formula, system, theory, remark, result
sapphire (alumina), "interstitial Mo atom (Moᵢ), charge 0, atom: Al with 6 O at 1.83 to 2.17 Å and 1 Mo at 2.22 Å, 2.2 Å from the defect", HSE06 ΔSCF on r2SCAN geometries, "such values missed their lab check, which had only other elements", binding-energy shift of the Al 2p photoemission peak from its position in the defect-free material -0.94 eV
F at the coincidence interface of Mo(110) with β-Si3N4(0001), "most stable interstitial site, one solute atom per 1.05 nm², matched at 15:2 surface cells, rotated by 19.5°, Si3N4 strained by 3.6% and 1.5%", r2SCAN, "not checked against measurements; an idealized interface, with no sites tried inside the Si3N4; a lower, rearranged form isn't counted", segregation energy relative to a substitutional site in bulk Mo (negative = favorable segregation) -4.49 eV